Simulation summary

Crystal & Symmetry & Case & Functional & Remark & Result \\
\hline
InGaAlAs$_{3}$ & P3m1 & - & PBEsol & - & K$_{0}$ 66 GPa \\
(10$\bar{1}$0)-oriented Zr$_{3}$Ir$_{2}$PdAl$_{3}$ surface & P$\bar{6}$2m & 6.2-Å-thick slab & r2SCAN+SOC & - & electron work function 3.73 eV \\
Ir$_{3}$Ni & P4/mmm & - & HSE06 & - & average DOS within approximately ±0.2 eV of the Fermi level 0.700 states/eV per atom; average Fermi velocity 5.945 10⁵ m/s \\
aluminum monoxycarbide (Al$_{2}$CO) & I$\bar{4}$2d & (1 1 0) face, 9.4-Å-thick slab & HSE06 & - & mean nearest-neighbour distance 1.865 Å; slab thickness between the outermost nuclei 8.160 Å; shortest interatomic distance 1.766 Å \\
IrPd$_{2}$Te$_{6}$ & P$\bar{3}$1m & - & MACE-MPA-0 (machine-learned potential) & - & heat of formation -0.36 eV atom⁻¹ \\
orthorhombic lanthanum tantalate & - & In replacing Ta, 1 out of 4 & r2SCAN+D3(BJ) & - & theoretical maximum gap around the Fermi energy 2.745 eV; theoretical E$_{LUMO}$ − E$_{HOMO}$ 0.644 eV \\
BaAl$_{2}$S$_{2}$Se$_{2}$ & Cccm & As replacing Se, 6.25% As doping & HSE06 & - & lattice constant a 6.093 Å; unit cell dimension b 11.29 Å; c-axis lattice parameter 11.26 Å; doped-site bond distance d$_{avg}$, averaged over the 2 nearest neighbours 2.460 Å; per-atom volume change ΔV/V$_{0}$ 0.117 % \\
Y6SiTe3S2 & C2/m & (010) surface, 12.2 Å film & r²SCAN & - & average DOS within approximately ±0.2 eV of the Fermi level 0.501 states/eV per atom \\
ordered Mg$_{0.5}$Zn$_{0.5}$O & Pmma & Ga replacing Zn (site 1 of 2), 1 out of 8 & r²SCAN & - & ΔE$_{sub}$ 1.79 eV \\
Ti4Pt5Zn & P4/mmm & - & SevenNet-l3i5 (machine-learned potential) & without LO-TO splitting & ω$_{max}$(Γ) 247 cm-1 \\
(0 1 0)-oriented Ag$_{5}$In$_{2}$Sn$_{2}$ surface & P$\bar{1}$ & 15.2-Å-thick slab & r²SCAN & - & electron work function 4.09 eV \\
ordered Zr$_{0.5}$Ti$_{0.5}$Zn$_{2}$ & F$\bar{4}$3m & In replacing Zn, 1 out of 16 & PBEsol & - & average DOS within approximately ±0.4 eV of the Fermi level 0.747 states/eV per atom; DOS spin polarization near E$_{F}$ -17.95 %; net μ$_{spin}$ per cell 7.214 μ_B; maximum local spin moment 1.184 μ_B \\
(11$\bar{2}$0)-oriented Li$_{2}$HCl surface & R$\bar{3}$m & 11.6-Å-thick slab & HSE06@PBE & - & IP 6.15 eV \\
(1 0 0)-oriented Ga$_{3}$AlBAs$_{5}$ surface & Imm2 & 3.8-Å-thick slab & HSE06 & doubtful: it includes the strain energy of another functional's geometry & surface energy γ 0.54 J/m^2 \\
Fe6Ge2P & P-62m & (10-10) surface, 10.9 Å film & PBEsol & - & electron work function 4.73 eV \\
PdPtSn & P$\bar{6}$2m & Zn replacing Sn (next to 6 Pd and 3 Pt), 1 out of 9 & HSE06 & - & average DOS within approximately ±0.4 eV of the Fermi level 0.260 states/eV per atom \\
1T-vanadium disulfide & - & Al replacing vanadium, 25% Al doping & LDA (VWN) & - & average DOS within approximately ±0.4 eV of the Fermi level 0.683 states/eV per atom; DOS spin polarization near E$_{F}$ 17.83 %; net μ$_{spin}$ per cell 0.869 μ_B; maximum local spin moment 0.299 μ_B \\
ScHf5C6 & C2/m & V substituting for Hf (site 1 of 3), 1 in 20 & r²SCAN & - & lattice constant a 5.665 Å; unit cell dimension b 9.801 Å; c-axis lattice parameter 5.665 Å; doped-site bond distance d$_{avg}$, averaged over the 6 nearest neighbours 2.223 Å; per-atom volume change ΔV/V$_{0}$ -1.243 % \\
TiNi$_{2}$Cu & Pmmn & - & LDA & - & average DOS within approximately ±0.2 eV of the Fermi level 0.548 states/eV per atom \\
Ba2Ag2CoO2Se2 & I4/mmm & (100) surface, 6.0 Å film & r²SCAN & - & surface energy γ 0.89 J/m^2 \\
CaAl$_{2}$Te$_{4}$ & P4/nbm & - & PBEsol & - & volume per atom 30.2 Å³/atom \\
(10$\bar{1}$0)-oriented Ba$_{3}$MnSb$_{2}$O$_{6}$ surface & P$\bar{3}$m1 & 5.0-Å-thick slab & PBEsol+DMFT & - & maximum PM-phase persistent d-shell moment 3.855 μ_B; maximum short-time (τ = 0) d-shell moment 3.959 μ_B \\
CaSnP2O8 & C2/m & Si substituting for P, 1 in 6 & r²SCAN & - & theoretical maximum gap around the Fermi energy 3.735 eV; theoretical E$_{LUMO}$ − E$_{HOMO}$ 0.680 eV \\
Sr3MgAl8 & R3m & Sn substituting for Al (site 2 of 4), 1 in 32 & OFR2 & doubtful: it includes the strain energy of another functional's geometry & ΔE$_{sub}$ -0.40 eV \\
InGa$_{5}$TeSe$_{5}$ & Cm & - & rev-vdW-DF2 & - & theoretical band-gap energy 0.41 eV \\
Ba2Ag4SnGe3 & P-4m2 & neutral Ge interstitial, 30-atom cell & r²SCAN & - & maximum change in position of a host atom 1.463 Å \\
Zr$_{4}$MoGa$_{3}$ & I4/mcm & - & PBEsol & - & K$_{0}$ 136 GPa \\
(1 1 0)-oriented MnAl$_{4}$ surface & I4/m & 13.2-Å-thick slab & LDA & - & average DOS within approximately ±0.2 eV of the Fermi level 0.545 states/eV per atom; DOS spin polarization near E$_{F}$ -8.77 %; maximum local spin moment 1.751 μ_B \\
Sr2AuCu & P21/m & (100) surface, 11.5 Å film & vdW-DF & - & surface energy γ 0.73 J/m^2 \\
MoPd$_{6}$Al & P4/mmm & Sn replacing Al, 1 out of 4 & HSE06 & doubtful & net μ$_{spin}$ per cell 6.402 μ_B \\
(1 0 0)-oriented Pd$_{7}$AlGe$_{2}$ surface & I4/mmm & 6.0-Å-thick slab & HSE06 & - & average DOS within approximately ±0.2 eV of the Fermi level 0.280 states/eV per atom \\
PdSe2 & Pa-3 & Sb substituting for Pd, 1 in 8 & r²SCAN & - & average DOS within approximately ±0.4 eV of the Fermi level 0.531 states/eV per atom \\